DFT results

formula	symmetry	case	theory	remark	result
Na2KP	Pmmn	(100) surface plane, 19.6 Å thick film	hybrid DFT (HSE06)	-	electron affinity (EA) 2.80 eV
InSb2O4Br	P4/mmm	-	DFT (r2SCAN)	-	strong optical absorption onset E_onset at 10 μm⁻¹ 3.160 eV; reflectivity R(λ = 589 nm) 20.82 %; refractive index n (λ = 589 nm) 2.678; absorption index k at 589 nm 0.039; refractive index n (λ = 193 nm) 1.781; absorption index k at 193 nm 2.092
TiMgF6	P-31c	-	vdW-DF-cx	-	computed widest band gap in the vicinity of the Fermi level 4.862 eV; computed gap between the highest occupied and lowest unoccupied levels 4.862 eV
Cs2H2SSe	P-1	-	DFT (r2SCAN)	-	CBM effective mass 0.40 m0
Cu3Pd	P63/mmc	neutral N_i center, 24-atom simulation cell, Pd-rich chemical potentials	DFT (r2SCAN)	doubtful	energy of formation 1.43 eV
CaZrSi2O7	C2	-	GW (G0W0@r²SCAN)	-	computed widest band gap in the vicinity of the Fermi level 7.375 eV; computed gap between the highest occupied and lowest unoccupied levels 7.375 eV
Al6CuAgNi2	P3m1	(11-20) surface plane, 4.1 Å thick film	DFT (PBEsol)	-	computed electronic band gap 0.00 eV
chalcopyrite MgSiP2	-	-	hybrid DFT (HSE06)	-	polycrystalline shear modulus in the Voigt-Reuss-Hill approximation 38.20 GPa; E_VRH 98.94 GPa; C11 131.6 GPa; C12 55.70 GPa; C13 67.17 GPa; C33 89.90 GPa
Al2In2AsSb3	C2	-	OFR2	-	CBM effective mass 0.06 m0
WCrN2	R3m	-	hybrid DFT (HSE06)	not the ground state	computed electronic band gap 0.00 eV
Co3Fe4	-	(001)-oriented slab, roughly 10 Å in thickness, a {100} face of the cubic parent, outermost iron substituted with ruthenium	MS-B86bl	-	computed electronic band gap 0.00 eV
Ag2B2S3Se	C2	As_S center (site 2 of 2), 1 in every 12 substituted	DFT (r2SCAN)	-	substitutional energy 1.65 eV
InAg	P6/mmm	-	DFT (PBEsol)	-	enthalpy of formation -0.01 eV per atom
Na2K3RbAs2	P3m1	neutral H_i center, 32 atoms per supercell	BEEF-vdW	doubtful: the moment doesn't fit the electron count, so bands are partly filled on this k-mesh	net magnetic moment of the simulation cell (spin only) 0.517 μB; largest atomic spin magnetic moment 0.043 μB
Ca2GeP2	Cmc21	(100) surface plane, 3.8 Å thick film	r²SCAN+D3(BJ)	-	E_surf 0.80 J m-2
PbGeP2O8	C2/c	-	DFT (r2SCAN)	-	lattice constant a 16.52 Å; b 5.065 Å; c 7.981 Å
Sr4Ba4Si3Ge	P-43m	-	TPSSh	-	computed electronic band gap 0.48 eV
Sn2Au	C2/c	Bi_Sn center, 1 in every 16 substituted	r²SCAN+D3(BJ)-ATM	-	density of electronic states g(E) within roughly 0.4 eV on either side of the Fermi level 0.411 states/eV per atom
Sn2Sc4S7N	Immm	distant pair	DFT-LDA	doubtful: the average over energy may be far from the value at the Fermi level itself, and can even change the other way	density of electronic states g(E) within roughly 0.4 eV on either side of the Fermi level 0.262 states/eV per atom
Ir2Ti	Pnma	-	DFT (PBEsol)	-	density of electronic states g(E) within roughly 0.4 eV on either side of the Fermi level 0.640 states/eV per atom
AuCu2	P63/mmc	neutral C interstitial, 36-atom cell, Cu-rich	BEEF-vdW	doubtful: it includes the strain energy of another functional's geometry	energy of formation 3.98 eV
Pt12CrMn3	Im-3m	-	DFT-LDA	-	bulk elastic modulus 274 GPa
Pd8Te	I4/mmm	(110) surface, 11.7 Å film	hybrid DFT (HSE06)	doubtful: it includes the strain energy of another functional's geometry	E_surf 1.47 J m-2
Al5Ni2RuTi2	P4/mmm	Si_Al center (13-fold site), 1 in every 20 substituted	DFT (PBEsol)	-	density of electronic states g(E) within roughly 0.4 eV on either side of the Fermi level 0.606 states/eV per atom
Al6NiIrRu4	P4mm	neutral V_Ru center (site 4 of 4), 48-atom cell, μ_i = μ_i(pure element)	DFT (r2SCAN)	-	energy of formation 1.50 eV
NiPt4Fe5	Pmmm	-	hybrid DFT (HSE06)	-	net spin moment 1.85 μB per atom
SnZrBa2O6	I4/mmm	H_O center, 1 in every 18 substituted	DFT (PBEsol)	doubtful	net magnetic moment of the simulation cell (spin only) 0.111 μB; largest atomic spin magnetic moment 0.019 μB
HfO2	-	(100)-oriented slab, ~7 Å thick, outermost O replaced by S	DFT (PBEsol)	-	computed electronic band gap 0.00 eV
LaAt3	Cmcm	sheet, 1 layer	GAM	-	electron affinity (EA) 4.45 eV
La2TeH4	R-3m	-	optB88-vdW	-	computed widest band gap in the vicinity of the Fermi level 1.991 eV; computed gap between the highest occupied and lowest unoccupied levels 1.991 eV
TaNi4Ga	C2/m	(010) surface, 11.7 Å film	hybrid DFT (HSE06)	-	electron work function 4.64 eV
AlLiP2S6	C2/c	isolated sheet, number of layers: 1	mBEEF	-	computed E_g^dir 3.695 eV